bilayer of boron phosphide on WSSe (S-W-Se from the bottom) midway between AbA Ba and AbA Cb stacking, site order bottom to top, uppercase = anion, coherently strained layers by rev-vdW-DF2 in Quantum ESPRESSO on VASP's geometries (remark: not checked against measurements; sensitive to the choice of valence shells) -> energy referenced to the AbA Ba stacking configuration -3.60 meV per unit cell